First-principles data

Hg2CdSeTe2 (P3m1); Stillinger-Weber (force field); C44 16.24 GPa; Poisson's ratio (Voigt–Reuss–Hill average) 0.324; aggregate compressional wave velocity VP 3.071 km s⁻¹; polycrystalline shear wave velocity 1.566 km s⁻¹; Debye temperature from elastic wave velocities 165.1 K
MgCoCl3I (P1); DFT-PBEsol (remark: doubtful); me* 5.01 m_0